Computed values

Formula & Symmetry & Method & Result \\
\hline
Mo2CrB2 & #127 & DFT-r2SCAN & partial DOS of Mo 4d states at EF per eV and Mo atom 0.52; partial DOS of Cr 3d states at EF per eV and Cr atom 1.00; partial DOS of B 2p states at EF per eV and B atom 0.055 \\
MnRhSi & Ima2 & DFT-r2SCAN & partial DOS of Mn 3d states at EF per eV and Mn atom 0.28; partial DOS of Rh 4d states at EF per eV and Rh atom 0.30; partial DOS of Si 3p states at EF per eV and Si atom 0.17 \\
Ca2In3Ga2 & #12 & DFT-r2SCAN & partial DOS of Ca 3d states at EF per eV and Ca atom 0.42; partial DOS of In 5s states at EF per eV and In atom 0.099; partial DOS of In 5p states at EF per eV and In atom 0.37; partial DOS of Ga 4s states at EF per eV and Ga atom 0.035; partial DOS of Ga 4p states at EF per eV and Ga atom 0.35 \\
YNiSn3 & #57 & DFT-r2SCAN & partial DOS of Y 4d states at EF per eV and Y atom 0.67; partial DOS of Ni 3d states at EF per eV and Ni atom 0.41; partial DOS of Sn 5s states at EF per eV and Sn atom 0.039; partial DOS of Sn 5p states at EF per eV and Sn atom 0.34 \\